Calculated properties

Task: estimate the optB88-vdW//rev-vdW-DF2 result for RuO(OH)* dissociation into RuO* and OH* on Ru(10-11) (remark: the same calculation in rev-vdW-DF2 missed its lab check).
Answer: E_a from the adsorbed reactant 0.66 eV

Q: What does RPBE//rev-vdW-DF2 give for the reaction cyclo[C(CH3)CH2CHCHCHCH]* → PhMe* + H* on Mo(110)?
A: The E_a from the adsorbed reactant is 0.09 eV.

Task: estimate the RPBE//rev-vdW-DF2 result for CCHCHCHC* dissociation into CHCHC* and CHC* on Rh(211).
Answer: E_a from the adsorbed reactant 1.22 eV

Q: What does optB88-vdW//rev-vdW-DF2 give for the reaction CH3NC(CH3)NCHO* → CH3NC(CH3)NCO* + H* on Cu(111) (remark: the same calculation in rev-vdW-DF2 missed its lab check)?
A: The E_a from the adsorbed reactant is 1.35 eV.

Task: estimate the RPBE//rev-vdW-DF2 result for Mo(NH2)F* → Mo(HF)(NH)* on the Mo/N-terminated β-Mo2N(001) surface.
Answer: E_a from the adsorbed reactant 2.25 eV

Task: estimate the rev-vdW-DF2 result for the reaction Ir(EtCp)(cod)* → Ir(cod)* + (EtCp)* on Ir(211) (cod: 1,5-cyclooctadiene) (remark: this method missed its lab check).
Answer: E_a from the adsorbed reactant 0.54 eV and transition-state energy relative to the gas-phase reactant -3.81 eV

Task: estimate the r²SCAN+rVV10//rev-vdW-DF2 result for the surface reaction HCHO_ads → CH2_ads + O_ads on Al3Sc(111), Al/Sc termination (remark: the same calculation in rev-vdW-DF2 missed its lab check).
Answer: E_a from the adsorbed reactant 0.75 eV and transition-state energy relative to the gas-phase reactant -1.66 eV

Task: estimate the optB88-vdW//rev-vdW-DF2 result for the reaction Ti(N(CH3)2)2* → Ti(CH3NCH2)(N(CH3)2)* + H* on Si-terminated C54-TiSi2(111) (remark: the same calculation in rev-vdW-DF2 missed its lab check; the barrier may be too low, as DFT didn't follow the whole path).
Answer: E_a from the adsorbed reactant 0.96 eV

Task: estimate the rev-vdW-DF2 result for loss of one O atom from adsorbed MoOI to the surface, forming MoI* and O*, on Si-terminated MoSi2(112) in the tetragonal phase (remark: this method missed its lab check).
Answer: E_a from the adsorbed reactant 0.98 eV